formula  symmetry  system  theory  γ_surf [J m⁻²]
ScIn(BO3)2  R-3  (10-17) surface, ending in half a plane of InO2 over BO  DFT (r2SCAN)  1.19
monoclinic zinc manganese telluride (Zn2MnTe3)  No. 9  (010) surface, ZnMnTe2 termination above Zn2Te2  r2SCAN+rVV10  0.50
trigonal BiGeTe3(10-12) slab  No. 162  Te termination above Te, BiGe, Te and Te  r2SCAN+rVV10  0.32
monoclinic lithium bismuth palladium oxide (Li8Bi2PdO10)  No. 12  (010) surface, Li8Bi2PdO10 termination above Li8Bi2PdO10  DFT (r2SCAN)  0.67